Computed values

Within DFT (r2SCAN), SrBa₂Si₃O₉ in P6₃/m is found to have a volume of 15.9 Å³/atom.
Rh₂MnSc in Fm-3m was studied in DFT-PBE, where its energy of formation equals -0.59 eV/atom.
Mn2As2O7 in P-31m was studied in DFT (r2SCAN), where its energy of formation equals -1.59 eV/atom.
Within hybrid DFT (HSE06), CsCeAuSe3 in Cmcm is found to have a computed least direct gap of 1.57 eV.
Within DFT (r2SCAN), ordered CaCd₀.₅Zn₁.₅ in R-3m is found to have a volume of 21.0 Å³/atom.
AlAcF₆ in P4₂/mcm was studied in hybrid DFT (HSE06), where its computed band gap equals 9.36 eV.
Within hybrid DFT (HSE06), ordered K₁.₅Na₀.₅O in P4₂/mcm is found to have a volume of 19.8 Å³/atom.
Within r2SCAN+U, MnTeO₃ in P6₃mc is found to have a largest atomic moment of 4.24 μB, a magnetisation of 0.00 T and a lead of parallel spins over the best other order of -38.1 meV per magnetic atom.